First-principles data

Task: estimate the r2SCAN on HSE06 geometries result for La-site Hf next to La-site Y in hexagonal La$_2$O$_3$ (charge 0, spin 1/2, about C1 symmetry, nucleus: La with 7 O at 2.34 to 2.75 Å, 3.85 Å from the atom with the most spin) (remark: the isotropic part lacks core polarization).
Answer: isotropic ¹³⁹La hyperfine coupling a 19.1 MHz and axial ¹³⁹La hyperfine coupling b (A∥ = a + 2b) -0.40 MHz